DFT results

ordered Hf0.75Ti0.25C in Cmmm, +4.5% shear deformation between [010] and [100] by GGA-PBE => mean density of states in a window of roughly ±0.2 eV centred on EF 0.143 states/eV per atom, strain energy 12.58 meV per atom, τ 7.457 GPa
niobium phosphide (NbP) in P-6m2 by GGA-PBE => vt (polycrystal) 4.206 km s⁻¹, θD from elastic constants 551.4 K
Sc3Ge2Cl in P-3m1 by PET-OMAD-S (machine-learned potential) (remark: without LO-TO splitting) => top zone-centre optical mode 271 cm-1
Ga4SbN3 in P-43m by GGA-PBEsol => ρ_calc 6.137 g/cm^3, mean nearest-neighbour (NN) spacing 2.102 Å, unit-cell parameter a 4.929 Å, average distance from the Sb site to its 4 nearest neighbors 2.422 Å